Calculations on a two-dimensional (2D) nanosheet of ordered ZnSe$_{0.5}$Te$_{0.5}$ (lattice parameters set to Sn$_2$SeTe values) with GGA-PBEsol (remark: doubtful: a control may not isolate what it is meant to, or may not be quite as described) yield a hole mass (harmonic mean over directions) of 0.425 m_e.

Calculations on Al$_3$In$_2$NP$_4$ in R3m, rhombohedral (at 6 GPa) with GFN1-xTB (tight binding) yield a volume of 20.2 Å³ per atom.

Calculations on Zn$_3$SnO$_4$ in Cm, monoclinic with MACE-MPA-0 (machine-learned potential) yield a volume of 13.8 Å³ per atom.

With PBE+SOC, we obtain for a two-dimensional (2D) nanosheet of WTaS$_2$Se$_2$ (uniaxial strain of +0.8% in the sheet plane, transverse to the shortest primitive vector) a density of states within about 0.2 eV of the Fermi level of 0.456 states/eV per atom.